Calculated properties

PET-OMAD-S+D3(BJ) (machine-learned potential) gives YHBrI in P63mc (+1% uniaxial strain along [0001]) (remark: without LO-TO splitting) an ω_max(Γ) of 1062 cm^-1.
r²SCAN gives YNi₂GeP in I4mm an electrical resistivity at 300 K of 16.7 μΩ cm.
PBEsol gives In₇P₆As in R3m (remark: doubtful: the gap is so narrow that the bands may be inverted) a hole effective mass (harmonic mean over directions) of 0.096 m_e.
r2SCAN+D3(BJ) gives NaInO2 in I-42d (remark: doubtful: it relaxed to a cell whose proportions differ from the given one's by over 8%) a computed direct gap E_g,dir of 1.893 eV. In experiments on NaInO2 (R-3m), the band gap is 3.9 eV (powder).